| Compound | Space group | System | Theory | Remark | Result |
|---|---|---|---|---|---|
| GaAl6PAs6 | R3m | neutral V(As) defect (site 2 of 6), 42-atom cell | r2SCAN | doubtful | net spin moment of the cell 1 μB |
| Sr4GeTeI2 | P2/m | neutral Ge(I) defect (site 1 of 2), 32-atom cell | HSE06 | doubtful | net spin moment of the cell 3 μB |
| ordered GeS0.375Se0.375Te0.25 | Cm | Al(Ge) defect (site 2 of 6), 1 in 16 | LDA | - | net spin moment of the cell 0.974 μB; largest spin moment on one atom 0.444 μB |
| ordered Cd0.8Hg0.2S0.8Se0.2 | P1 | Bi(S) defect (site 4 of 4), 1 in 12 | r2SCAN+D3(BJ) | - | net spin moment of the cell 1 μB; largest spin moment on one atom 0.267 μB |
| ordered W0.75Mo0.25S1.75Se0.25 | Pm | neutral W(i) defect, 24-atom cell | mBEEF | doubtful: the moment doesn't fit the electron count, so bands are partly filled on this k-mesh | net spin moment of the cell 0.826 μB; largest spin moment on one atom 0.199 μB |
| Cs2LuAgCl6 | Fm-3m | neutral V(Cs) defect, 40-atom cell | r2SCAN+D3(BJ) | - | net spin moment of the cell 1 μB; largest spin moment on one atom 0.117 μB |
| θ-aluminum oxide | C2/m | neutral V(Al) defect (4-fold site), 30-atom cell | r2SCAN | - | net spin moment of the cell 3 μB; largest spin moment on one atom 0.714 μB |
| CdSnSCl2 | Cmcm | O(Cl) defect, 1 in 12 | r2SCAN+rVV10 | - | net spin moment of the cell 1 μB; largest spin moment on one atom 0.142 μB |
| Hf2Ti7MnNb2N12 | Imma | far pair | HSE06 | - | net spin moment of the cell 7.394 μB; largest spin moment on one atom 4.110 μB |
| wolframite-type zinc molybdate | - | Mn(Mo) defect, 1 in 4 | PBEsol | - | net spin moment of the cell 1 μB; largest spin moment on one atom 0.852 μB |
| PtGeS2Se | C2/m | P(S) defect (2-fold site), 5% P | rVV10 | - | net spin moment of the cell 1 μB; largest spin moment on one atom 0.410 μB |
| Cr3GaHfSe8 | R3m | neutral F(i) defect, 26-atom cell | r2SCAN | doubtful: the moment doesn't fit the electron count, so bands are partly filled on this k-mesh | net spin moment of the cell 18.76 μB; largest spin moment on one atom 3.064 μB |